DFT results

m-HfO2, Mg-C pair (MgHf–CO); r²SCAN; binding energy of the complex (C(O)^{••••} + Mg(Hf)′′ -> (C(O)-Mg(Hf))^{••}, positive = bound) 3.35 eV; binding energy of the complex (C(O)^{•••} + Mg(Hf)′′ -> (C(O)-Mg(Hf))^{•}, positive = bound) 2.49 eV; binding energy of the complex (C(O)^{••} + Mg(Hf)′′ -> (C(O)-Mg(Hf))^{×}, positive = bound) 2.01 eV; binding energy of the complex (C(O)^{×} + Mg(Hf)′′ -> (C(O)-Mg(Hf))′′, positive = bound) 0.41 eV; binding energy of the complex (C(O)′′ + Mg(Hf)′′ -> (C(O)-Mg(Hf))′′′′, positive = bound) -1.48 eV